Calculated properties

Mg2Pt5Ge (Cmmm)
functional: r²SCAN
net magnetization: 0.0 Bohr magnetons per atom

La-Zn-Bi compound La2ZnBi4 (P-4m2)
functional: r²SCAN
net magnetization: 0.0 Bohr magnetons per atom

Au-Sn compound Au2Sn3 (Pnma)
functional: r²SCAN+rVV10
B_0: 78 GPa

scandium vanadium oxide (Sc2V2O7) (C2/m)
functional: r²SCAN+U
modulus of rigidity (G): 55 GPa
modulus of elasticity: 147 GPa

Ta-Al compound Ta3Al (Pm-3n), (100)-oriented surface
functional: r²SCAN+rVV10
workfunction: 4.1 eV

olivine-type MgCaGeO4, neutral missing Mg atom (VMg)
functional: r²SCAN
change in net magnetic moment per vacancy: 2 μB

molybdenum sulfide selenide (P-3m1), Sb on the Se site (SbSe)
functional: the study of a defect (r²SCAN+rVV10, against HSE06's band edges)
defect formation energy E_f (E_F at midgap, most favorable chemical potentials): 0.49 eV

V10Ge3Si3(115) (Fmm2)
functional: r²SCAN
γ_surf: 2.2 J/m2